time-dependent r2SCAN predicts that Al$_{3}$O$_{3}$N in R-3m, rhombohedral has a main peak of electron energy loss by TDDFT of 25.2 eV. r2SCAN+rVV10 predicts that Ca$_{2}$CdSb$_{2}$ in Cmc2$_{1}$, orthorhombic has a magnetic moment of 0.00 μB/atom. r²SCAN predicts that MnMoN$_{2}$ in R3m, rhombohedral has a largest atomic moment of 3.83 μB, a magnetisation of 0.00 T and a lead of parallel spins over the best other order of -235 meV per magnetic atom. PBEsol predicts that SrGe2 in P-3m1 has a resistivity at 300 K of a square wire 8 nm wide of 96.2 μΩ cm.